one Fe atom on free-standing monolayer 1H-NbS2 with one S vacancy in the upper face, where it lands from above
functional: rev-vdW-DF2
Fe Bader charge: 0.29 e
Fe magnetic moment (Hirshfeld): 2.96 μB
total magnetic moment: 3.42 μB
minimum Fe–S separation: 2.30 Å
minimum Fe–Nb separation: 2.60 Å

single Fe atom on suspended graphene with a one-ring pore (six C atoms removed) and N substituted at its 6 rim sites, at the relaxed adatom position
functional: r²SCAN+rVV10
Fe Bader charge: 1.18 e
minimum Fe–N separation: 2.06 Å

FeAl [Pm-3m]
functional: r²SCAN
Bader charge of Fe (on the site beside 8 Al and 6 Fe): -1.94 e
Bader charge of Al (on the site beside 8 Fe and 6 Al): 1.94 e

Ir [Fm-3m], Fe on Ir's site at the coherent twin boundary on (111)
functional: r²SCAN
Bader charge of Fe at the site nearest the fault plane: 0.88 e
shortest interatomic distance from Fe at the site adjacent to the fault plane (closest site): 2.701 Å
QTAIM charge of Fe at a site remote from the fault: 0.89 e
shortest bond length of Fe in the bulk-like region away from the fault: 2.699 Å
defect relaxation volume away from the fault, in the bulk-like region: -1.5 Å3

interstitial Fe in amorphous SiO2, charge state +1, averaged over the lowest-energy site in each cell
functional: r²SCAN
remark: a learned potential made the glass
Fe Bader charge: 0.86 e
total magnetic moment: 3 μB

Cu [Fm-3m], cleavage through a sheet of Fe on Cu sites in the (111) plane, 4.52 Fe per nm² or 1 per 4 primitive cells of the plane, neutral cell, cut between atomic planes 2.06 Å apart, with Fe in the crystal before cleaving
functional: r²SCAN
net Bader charge of iron: 0.40 e
nearest Fe–Cu separation: 2.527 Å
Fe site moment, m(Fe): 2.92 μB
expansion perpendicular to the sheet: 0.04 Å

one Fe atom on free-standing monolayer h-BN with a six-atom hole (one ring), at the relaxed adatom position
functional: r²SCAN+rVV10
Fe Bader charge: 0.92 e
Fe magnetic moment (Hirshfeld): 3.15 μB
total magnetic moment: 2 μB
minimum Fe–N separation: 1.90 Å

Fe single atom on pristine 2D hexagonal bilayer SiO2, free-standing, at the relaxed adatom position
functional: r²SCAN+rVV10
Fe Bader charge: 0.07 e
Fe magnetic moment (Hirshfeld): 3.93 μB
total magnetic moment: 4 μB
minimum Fe–O separation: 2.27 Å

cubic zinc(II) selenide (ZnSe) [F-43m], Fe solute atom at an Zn lattice site, coherent TB on (111),, rotational twin, defect charge q = +1
functional: r²SCAN
Bader charge of Fe at the site nearest the fault plane: 1.12 e
shortest interatomic distance from Fe at the site adjacent to the fault plane (closest site): 2.415 Å
QTAIM charge of Fe at a site remote from the fault: 1.12 e
shortest bond length of Fe in the bulk-like region away from the fault: 2.417 Å

hexagonal zinc(II) oxide (ZnO) [P6_3mc], Fe substituting for Zn at the I2 intrinsic stacking fault on (0001), charge state +1
functional: r²SCAN
Bader charge of Fe at the site nearest the fault plane: 1.73 e
shortest interatomic distance from Fe at the site adjacent to the fault plane (closest site): 1.901 Å
QTAIM charge of Fe at a site remote from the fault: 1.74 e
shortest bond length of Fe in the bulk-like region away from the fault: 1.9 Å

hexagonal aluminium nitride (AlN) [P6_3mc], Fe substituting for Al at a prismatic stacking fault (PSF) on (11-20), displacement vector 1/2[1-101], charge state 0
functional: r²SCAN
Bader charge of Fe at the site nearest the fault plane: 1.50 e
shortest interatomic distance from Fe at the site adjacent to the fault plane (closest site): 1.93 Å
QTAIM charge of Fe at a site remote from the fault: 1.53 e
shortest bond length of Fe in the bulk-like region away from the fault: 1.956 Å
defect relaxation volume away from the fault, in the bulk-like region: 2.6 Å3

one Fe atom on suspended single-layer 1H-WS2 with a vacancy cluster of one W plus its six nearest-neighbour S atoms, at the relaxed adatom position
functional: r²SCAN+rVV10
Fe Bader charge: 0.38 e
Fe magnetic moment (Hirshfeld): 3.48 μB
total magnetic moment: 2 μB
minimum Fe–W separation: 2.98 Å